[r²SCAN+rVV10] Ag2RuBr4F2 [C2/m]: avg. Bader charge (Ag) = 0.57 e, avg. Bader charge (Ru) = 1.50 e, avg. Bader charge (Br) = -0.35 e, avg. Bader charge (F) = -0.62 e
[r2SCAN] AgZn2Al [R-3m]: avg. Bader charge (Ag) = -0.19 e, avg. Bader charge (Zn) = -0.20 e, avg. Bader charge (Al) = 0.60 e
[r2SCAN] Y3MgN [Pm-3m]: avg. Bader charge (Y) = 1.17 e, avg. Bader charge (Mg) = -1.40 e, avg. Bader charge (N) = -2.10 e
[r2SCAN] Cu5InSi [P4/mmm]: avg. Bader charge (Cu) = -0.09 e, avg. Bader charge (In) = 0.30 e, avg. Bader charge (Si) = 0.15 e